Computed values

Crystal; Symmetry; Case; Method; Remark; Result
carbon; No. 227; substitutional barium (BaC), uncharged; PBEsol (partly with r2SCAN force constants) + T-matrix and Boltzmann transport; "the same calculation in r2SCAN missed its lab check; rough, as it's largely extrapolated to long waves; from a small supercell, whose images affect the defect strongly"; phonon thermal conductivity at room temperature and a defect density of 1 × 10²¹ cm⁻³ 88.6 W/m-K
amorphous SiO2 with 4.1 OH per nm²; -; "reaction O-H* + Hf(NO3)4 → O-Hf(NO3)3* + HNO3 at a full inhibitor layer of acetic acid (bound by AcOH + OH* → C2H3O2* + H2O; 3.4 per nm²), less one molecule per cell,, 1.45 nm² cell, gas at 10 Pa"; transition-state theory on r2SCAN+rVV10; "not checked against measurements; one patch of a glass that a learned potential made; the slab has a lower form; with estimated vibrations"; "activation energy of the reaction from the adsorbed state, from the local Arrhenius slope at 250 °C 0.85 eV; log10 of the prefactor of the reaction from the adsorbed state in s⁻¹ at 250 °C 13.1; log10 of the rate constant from the adsorbed state in s⁻¹ at 250 °C 4.9; base-10 logarithm of the reverse rate coefficient in s⁻¹ at 250 °C 12.8; Arrhenius activation energy for desorption of the gaseous product at 250 °C 0.57 eV; log10 of the frequency factor for desorption of the gaseous product in s⁻¹ at 250 °C 18.0"
2H-molybdenum diselenide; -; carbon atom occupying a selenium lattice site (CSe), using elemental reference phases for the atomic chemical potentials; HSE06 hybrid DFT; not checked against measurements; "formation energy with the Fermi level at midgap 3.44 eV; preferred defect charge q with the electron chemical potential at mid-gap 0.00 e; defect formation energy at the valence band maximum (q = 0) 3.44 eV; defect formation energy at the valence band maximum (q = -1) 4.26 eV"
vapor-phase Ge(SH) splitting into one germanium atom and SH; -; -; r2SCAN-D4//ωB97X-D3(BJ); "not checked against measurements; an atom's spin-orbit lowering may be too small"; ΔE_diss(0 K) 3.43 eV
Y-substituted wurtzite Al₀.₇₅Sc₀.₂₅N (16.7% cation-site substitution); -; (0001)-oriented film at +3% biaxial strain, single Al₂₈Sc₁₂Y₈N₄₈ special quasirandom structure; DFT-LDA; not checked against measurements; "cell length a 3.435 Å; unit-cell parameter c 4.724 Å"
MoI₄* + SiI₃* -> MoI₃* + SiI₄* on Si-terminated tetragonal MoSi₂ (112); -; -; r2SCAN+rVV10//rev-vdW-DF2; "the same calculation in rev-vdW-DF2 missed its lab check; close to its periodic image, so may depend on the cell's size; only an estimate, as no saddle converged"; activation barrier with respect to the separately adsorbed reactants 1.02 eV
amorphous-phase Ga₂O₃; -; "O atom (neighbours Ga at 1.90 Å (which has 4 O), Ga at 2.00 Å (4 O), Ga at 2.12 Å (4 O), Ga at 2.14 Å (5 O); 2.28 Å from the defect) at an O vacancy (charge 0; the missing O was bonded to 3 Ga; nearest metals Ga at 1.5 Å, Ga at 1.7 Å, Ga at 2.0 Å, Ga at 2.8 Å and Ga at 3.1 Å)"; HSE06 ΔSCF on r2SCAN geometries; "not checked against measurements; a learned potential made the glass"; O 1s core-level shift (CLS) from the mean O binding energy in the pristine film 0.65 eV
K interstitial in a-InGaZnO₄; -; E_F = E_g/2 above the VBM; PBEsol on r2SCAN geometries; "not checked against measurements; a learned potential made the glass"; equilibrium charge state 1 e
W(110)–amorphous SiO₂–W(110) junction with O added at an areal density of 1.8 nm⁻²; -; "Si atom (bonded to 2 O at 1.62 to 1.76 Å and 2 W at 2.36 to 2.85 Å; 1.9 Å into the amorphous SiO2 from the electrode's outer plane) in a stack"; r2SCAN ΔSCF; "atoms' shifts narrowly missed their lab check; one small model of the interface; the stack has a lower, rebuilt form; the shift's zero is unsure by a few tenths of an eV; the frozen core made Si's shifts 12% too large in test molecules"; Si 2p core-level shift with respect to the mean binding energy in a-SiO₂ 3–5.5 Å from the metal -2.58 eV
NaCl-type Al₀.₇₅Sc₀.₂₅N with Gd substituting 8.33% of the cations; -; fully relaxed, single Al₃₂Sc₁₂Gd₄N₄₈ SQS; DFT-LDA; the same calculation in r2SCAN+rVV10 missed its lab check; E − E_wz 120.2 meV per formula unit
unpassivated CaO(100) surface; -; top Ca atom (originally bonded to 5 O) carrying 2 acac (the surface has 2 H on its O atoms), A = 1.37 nm² per surface cell; r2SCAN+rVV10; -; "Ca Bader charge 1.60 e; summed ligand Bader charge -1.77 e; Δz of the Ca atom (positive outward) 0.60 Å; shortest bond length between the Ca atom and the surface 2.29 Å; remaining back-bond count of the Ca atom to the surface 4"
a-HfO₂ with an OH site density of 6.7 sites/nm²; -; "reaction O-[C3H9Si]* + MoO2Cl2 → O-MoOCl2(O[C3H9Si])* at a full inhibitor layer of (dimethylamino)trimethylsilane (bound by SiMe3(NMe2) + H* → SiC3H9* + C2H7N; 2.5 per nm²), slab cell with a surface area of 1.19 nm²"; rev-vdW-DF2//r2SCAN+rVV10; "not checked against measurements; an unconfirmed saddle; one patch of a glass that a learned potential made"; "energy of the transition state with respect to the separated reactants 0.52 eV; activation energy E_a referenced to the adsorbed state 1.35 eV"
substitutional hydrogen on an oxygen site, H_O, in amorphous indium gallium zinc oxide (In:Ga:Zn = 5:1:3); -; site-averaged, N = 5, first shell 3 In + 1 Zn, E_C − E_F = 0, w.r.t. ½O₂ and ½H₂; HSE06 hybrid DFT; "a learned potential made the glass; not checked against measurements"; E_form, charge state +1 2.72 eV
unmodified copper (100); -; ordered monolayer of the phosphonic acid C4H11O3P (R-PO(OH)2 → RPO3* + H2, R = butyl), packing density 5.26 molecules/nm², 2 per supercell; r2SCAN+rVV10 on rev-vdW-DF2 geometries; not checked against measurements; "SAM formation energy per molecule vs the unfunctionalized surface and gas-phase precursor (negative if exothermic) -1.00 eV; substrate work function before coating 4.66 eV"
MoO2 adsorbed on Mo(110); -; -; r2SCAN+rVV10//rev-vdW-DF2; "the same calculation in rev-vdW-DF2 missed its lab check; some starts fell apart, so it may be short-lived"; "adsorption energy (negative values indicate binding) -6.63 eV; energy of formation from Mo(s), H₂O(g) and H₂(g) -2.19 eV"
In-Zn-O in the amorphous phase (In:Zn at. ratio 1:2); -; "Zn atom (neighbours O at 1.89, 1.93 and 1.97 Å; nearest metal Zn at 2.81 Å; 2.72 Å from the defect) at an O vacancy (charge +2; the missing O was bonded to 1 In and 3 Zn; nearest metals Zn at 2.0 Å, Zn at 2.2 Å, In at 2.4 Å, Zn at 2.7 Å and Zn at 3.3 Å)"; LAK on r2SCAN geometries; "such values missed their lab check; a learned potential made the glass; includes a lasting rearrangement of the glass"; "⁶⁷Zn quadrupolar coupling constant C_Q 48.9 MHz; electric field gradient asymmetry parameter 0.50"
InGaZnO4; P2/m; Re on Ga's site, with its cations ordered, net spin 1 μB at charge +3 and 2 μB at charge +2; HSE06 hybrid DFT; -; "mass-weighted atomic displacement between the relaxed +3 and +2 charge states 2.13 amu^½ Å; maximum atomic displacement between charge states +3 and +2 0.08 Å"
Sc/Ta co-doped tetragonal ZrO₂ (P42/nmc) with 3.12% Sc and 3.12% Ta on the cation sites; -; fully relaxed, single Zr₃₀ScTaO₆₄ SQS; r2SCAN meta-GGA; the same calculation in r2SCAN+rVV10 missed its lab check; relative energy with respect to the ferroelectric Pca2_1 phase 32.4 meV per formula unit
an O vacancy in amorphous In-Ga-Zn oxide (In:Ga:Zn = 10:1:1); -; 177-atom sample no. 4; r2SCAN + transition-state theory; "a learned potential made the glass; not checked against measurements; a lower path may be missing"; "diffusion activation energy of the defect (charge state +2, 100–400 °C) 1.13 eV; log10 D_0 (cm²/s), q = +2, 100–400 °C -2.8"
water-solvated C₄H₆O₅; -; "singlet, protonated at alcohol O and carboxyl O ×2; ligand, in any protonation state: L-malate"; B3LYP-D4/C-PCM with no outer waters; -; highest harmonic vibrational frequency 3772 1/cm
titanium disilicide; No. 70; lithium hopping between interstitial positions, cell setting with a < b < c; r2SCAN meta-GGA; -; "Bader charge on Li at the saddle point 0.78 e; m_Li at the TS 0.0 μ_B; defect relaxation volume in the saddle-point configuration 15.5 Å3; shortest Li–Si separation in the transition-state geometry 2.15 Å; shortest Li–Ti separation in the transition-state geometry 2.47 Å"
hcp Ru(0001) / 4 atomic planes of fcc Al(111) / hcp Ru(0001) junction; -; layers bottom-up, max. strain 2.8%, close-packed directions parallel; r2SCAN meta-GGA; an idealized interface; "net Bader charge per unit area of the lower Ru -16.9 e/nm²; Bader charge per area on the Al (positive = electron loss) 33.9 e/nm²; electrons lost per unit area by the upper Ru (Bader analysis, negative if gained) -16.9 e/nm²"
(Mg, Hf)-codoped w-AlN with Mg on 4.17% and Hf on 4.17% of cation sites; -; fully relaxed, single Al₄₄Mg₂Hf₂N₄₈ SQS; DFT (PBEsol); -; longitudinal sound velocity v_33^D 9.75 km/s
wurtzite gallium nitride; No. 186; chlorine hopping between interstitial positions, path: the lowest for long-range travel, charge +1; r2SCAN meta-GGA; "a rival form or path lies close; not checked against measurements"; "lowest principal value of the migration dipole tensor, P_saddle − ⟨P_ground⟩ with the ground state averaged over its orientations (positive when it dilates the lattice) -10.5 eV; middle eigenvalue of ΔP = P_saddle − ⟨P_ground state⟩, with ⟨ ⟩ the average over orientations (positive for lattice expansion) 1.5 eV; max. principal value of the migration dipole tensor, transition state minus orientational average of the ground state (> 0 for expansion) 15.3 eV"
the gas-phase addition MoOCl3 + H2 → MoH(OH)Cl3; -; -; PW6B95-D3(BJ)//ωB97X-D3(BJ); not checked against measurements; reaction enthalpy ΔH_r (298 K) 66.5 kJ mol⁻¹
Nb; Im-3m; Ta on Nb's site at the 1/2⟨111⟩ edge dislocation, Burgers vector 1/2⟨111⟩, line along ⟨112⟩, glide plane (110), one defect per 8.0 Å of line; DFT (PBEsol); "the same calculation in r2SCAN missed its lab check in other metals; only the best place tried, as it's hardly bound or is repelled"; segregation energy to the dislocation, sign chosen so that positive means attraction -0.01 eV
CF₃ on hydroxylated monoclinic ZrO₂(1̄11) with 4.5 bridging OH per nm²; -; non-dissociative adsorption, θ = 0.75 nm⁻²; r2SCAN+rVV10; "not checked against measurements; the gap nearly closes, so it's sensitive to the cell and method; a bond of the surface opens"; E_ads (negative for stable adsorption) -1.04 eV
CsCl-type CaTl; No. 221; crystal structure from r2SCAN; PBEsol + Boltzmann transport with a constant mean free path; the same calculation in r2SCAN missed its lab check; 295 K ordinary Hall coeff. (low field, − for electrons, + for holes) 0.018 ×10⁻¹⁰ m³/C
wurtzite GaN with Gd on 16.7% of the cation sites; -; (0001) film at +2% biaxial strain, one quasi-random Ga40Gd8N48 cell, uniform polarization reversal through the layered hexagonal structure; r2SCAN meta-GGA; "the same calculation in r2SCAN+rVV10 missed its lab check; real films switch at far lower fields"; "E_c,int from the path's maximum slope, forward direction 32.1 MV/cm; intrinsic coercive field from the maximum slope of the switching path, backward 32.2 MV/cm"
zinc-blende gallium arsenide; -; iridium interstitial defect (Irᵢ), total magnetization (μB): 1 for q = +2, 2 for q = +1; r2SCAN + one-dimensional multiphonon theory with HSE06 coupling; "the spin is unsure; from an extrapolated curve; such values missed their lab check badly, and real capture can be far faster"; direct multiphonon hole capture cross-section at room temperature, charge state +1 2e-15 cm²
alpha-PbO₂-type polymorph of TiO₂ with 1 yttrium and 1 tantalum co-substituted for titanium in every 8 formula units; -; lowest-energy configuration found, zero stress; DFT (PBEsol); "the same calculation in r2SCAN+rVV10 missed its lab check; the α-PbO2-type cell is partly reconstructed; these methods wrongly put other TiO2 phases below rutile; the α-PbO2-type cell's phonons weren't tested"; ΔE_tot w.r.t. the rutile-type phase -79.7 meV per formula unit
bare, unpassivated (100) MgO; -; "C atom (bonded to 2 H, N and C; one of 4 alike) of intact adsorbed Zr(NEtMe)4, surface coverage 0.71 nm⁻²"; r2SCAN ΔSCF on r2SCAN+rVV10 geometries; not checked against measurements; "core-level C 1s binding-energy shift (relative to C bonded to 2 H, N and C in gaseous Zr(NEtMe)4) -0.67 eV; initial-state part of the C 1s shift (relative to C bonded to 2 H, N and C in gaseous Zr(NEtMe)4) 0.18 eV; final-state (screening) part of the C 1s shift (relative to C bonded to 2 H, N and C in gaseous Zr(NEtMe)4) -0.85 eV"